DFT results

Calculations on CNH2 adsorbed on Mo(111) with r2SCAN+rVV10//rev-vdW-DF2 (remark: the same calculation in rev-vdW-DF2 missed its lab check) yield a ΔE_f (vs. CH4(g), NH3(g), H2(g)) of 0.65 eV.
Calculations on the gas-phase dissociative ionization e⁻ + ZnMe(NHtBu) → Zn(NHtBu) + CH3⁺ + 2 e⁻ with ωB97M-V//ωB97X-D3(BJ) (remark: not checked against measurements) yield a thermochemical threshold at 0 K of 13.03 eV.
With LAK on r2SCAN geometries, we obtain for Sb-substituted 4H-SiC (P63mc, dopant concentration 7.6×10²⁰ cm⁻³, 1.56% of Si positions) (periodic array of neutral dopants, site beside 4 C (hexagonal), at the undoped r2SCAN lattice, site symmetry 3m, no spin-orbit coupling) (remark: the same calculation in HSE06 missed its lab check; another form is close in energy, and other methods may prefer it) a theoretical ΔE_g on doping (host-like band edges) of -0.046 eV.
Calculations on the reaction OH(surface) + HBr(g) → Br(surface) + H2O(g) on Br-substituted, OH-terminated amorphous Al2O3 (rearranged, 5.4 OH nm⁻² replaced) (1.11 nm² cell) with RPBE//r2SCAN+rVV10 (remark: not checked against measurements; a rebuilt layer, which a real surface needn't reach; one patch of a glass that a learned potential made) yield an average ΔE of reaction over the coverage range from zero to the present coverage of 0.02 eV and a mean reaction energy between 3.6 nm⁻² and this coverage of 0.31 eV.
With PBEsol on r2SCAN geometries, we obtain for an extra Co atom in amorphous HfO2 (mean over cells' lowest sites) (remark: not checked against measurements; a learned potential made the glass) a charge-state transition level (2+/+) referenced to the VBM of 1.97 eV.
With r2SCAN-D4//ωB97X-D3(BJ), we obtain for the gas-phase dissociative ionization e⁻ + GeH2(vinyl) → GeH2⁺ (as loosely held pieces) + C2H3 + 2 e⁻ (remark: not checked against measurements) a thermochemical threshold at 0 K of 11.51 eV.
Calculations on an isolated neutral Cr–Au atom pair (lowest electronic state found, head-on collision, by centre-of-mass energy) with scalar-relativistic ωB97M-V (remark: not checked against measurements) yield a minimum approach distance at an energy of 1 eV of 1.919 angstrom, a minimum approach distance at an energy of 3 eV of 1.814 angstrom, a minimum approach distance at an energy of 10 eV of 1.614 angstrom, a minimum approach distance at an energy of 30 eV of 1.379 angstrom, a minimum approach distance at an energy of 100 eV of 1.099 angstrom and a minimum approach distance at an energy of 300 eV of 0.868 angstrom.
With HSE06 ΔSCF, we obtain for a Si atom (bonded to 4 O at 1.58 to 1.75 Å; 2.6 Å from the defect's centre; 1.2 Å into the amorphous SiO2 from the interface) at an O vacancy (charge +2; 2.7 Å into the amorphous SiO2 from the interface) in a stack of SiO2/Si3N4 (remark: atoms' shifts narrowly missed their lab check; one small model of the interface; the frozen core made Si's shifts 12% too large in test molecules; includes this model's interface dipole) a Si 2p core-level shift with respect to the mean binding energy in the interior of a-Si3N4 without the defect of 3.84 eV.
With RPBE//rev-vdW-DF2, we obtain for the elementary step cyclo[CH(O)CHCH2CHCHCH]* → cyclo[CH(O)CHCHCHCHCH]* + H* on the Ir(111) surface an E_a from the adsorbed reactant of 0.77 eV.
Calculations on the gas-phase reaction [AlMe2I]2 → 2 AlMe2I with PBE0-D3(BJ) yield a heat of dissociation at 298 K of 121.5 kJ/mol and an entropy of reaction at 298 K and 1 bar of 194 J/(mol K).
Calculations on a vacancy of W in free-standing monolayer WSSe (Janus 2H) with DFT-HSE06 (remark: such values missed their lab check) yield a charge-state transition level (0/-) referenced to the VBM of 1.22 eV, a charge-state transition level (0/-) under the CBM of 1.02 eV and a vacuum-referenced (0/-1) charge transition level of -4.60 eV.
Calculations on the gas-phase reaction AsMe2Et → AsMe2 + Et with ωB97M(2)//PBE0-D3(BJ) yield a bond dissociation enthalpy at 298 K of 268.8 kJ/mol.
Calculations on the reaction Ru(EtCp)(dmpd) → Ru(EtCp)* + dmpd* (Ru(EtCp)(dmpd) = (2,4-dimethylpentadienyl)(ethylcyclopentadienyl)ruthenium) at a full inhibitor layer of acetylacetone (enol) (bound by Hacac → C5H7O2* + ½ H2; 3.4 per nm²), less one molecule per cell, on bare TiN(100) (1.78 nm² cell) with rev-vdW-DF2//r2SCAN+rVV10 (remark: not checked against measurements; from a constrained structure, not a true saddle; its electronic state is in doubt) yield a reaction barrier from the adsorbed state of 5.38 eV.
With r2SCAN-D4//ωB97X-D3(BJ), we obtain for gaseous SiCp (name: (cyclopentadienyl)silicon) (remark: not checked against measurements) a vertical ionization energy of 6.05 eV and an IP_ad of 5.11 eV.
Calculations on a single Ti-for-Co substitution 3.8 Å under the terminating Si plane of CoSi2(111) with r2SCAN+rVV10 on rescaled rev-vdW-DF2 geometries (remark: the same calculation in rev-vdW-DF2 missed its lab check on pure metals; the thin clean slab is slightly more stable with its upper planes slid; metastable, as the impurity lies lower away from the site) yield a Ti_Co defect formation energy (μ_Ti from solid Ti, μ_Co from ferromagnetic bulk Co) of 1.51 eV.
With DFT-HSE06, we obtain for an O vacancy near the interface of SiO2 on the polar faces of 4H-SiC (0.4 Å into the amorphous SiO2 from interface 2, the C face, (000-1), of 4H-SiC against SiO2, total charge +1, reaction: among the atoms of Si-H-C, a step that breaks C-H and forms C-Si and O-H) (remark: one path at one site in one model; a more direct path may be much lower; not checked against measurements) an activation energy of the forward reaction of 1.65 eV.